| crystal | space group | theory | result |
|---|---|---|---|
| YFeO<sub>2</sub> | R-3m | r2SCAN+U | atomic volume 15.7 Å3/atom |
| MgFe<sub>2</sub>AsN | Cmcm | a learned potential, on a structure that the potential relaxed and DFT didn't | mean atomic volume of the structure optimised with a machine-learned potential and not with DFT 12.48 Å3/atom; formation energy from a machine-learning potential on its own relaxed structure without DFT relaxation -0.267 eV atom⁻¹; MLIP energy above competing phases (MLIP-relaxed structure, no DFT relaxation) 135 meV/atom |
| SnGeF<sub>8</sub> | Amm2 | r2SCAN+rVV10 | calculated band gap E<sub>g</sub> 4.73 eV |
| Li2Ga3 | I41/amd | r²SCAN | rigidity modulus 38 GPa; Young's modulus of elasticity 90 GPa |
| BiIrS | Pca21 | r2SCAN+D4 | E<sub>form</sub> -0.35 eV atom⁻¹ |
| BaMg<sub>5</sub>Sb<sub>4</sub> | P-3m1 | HSEsol | calculated band gap E<sub>g</sub> 0.77 eV |
| FeCo<sub>2</sub>Ir | Fm-3m | r²SCAN | atomic volume 12.4 Å3/atom |
| CuBe<sub>3</sub>S<sub>4</sub> | P-4m2 | derived from the RPA on formation and cohesion (on PBEsol's orbitals) | random-phase approximation (RPA) formation energy E<sub>f</sub> normalized per S atom -1.97 eV |
| HfNbBe2B2 | P63/mmc | r²SCAN | atomic volume 10.6 Å3/atom |
| La2SnS5 | Pbam | r2SCAN+rVV10 | E<sub>form</sub> -1.82 eV atom⁻¹ |
| Na<sub>6</sub>BeO<sub>4</sub> | P6<sub>3</sub>mc | HSE06 | calculated minimum vertical gap between the valence and conduction bands 3.65 eV |
| Sr(OH)F (strontium hydroxide fluoride) | Cm | r²SCAN | ε<sub>∞</sub> (r2SCAN) 2.55 |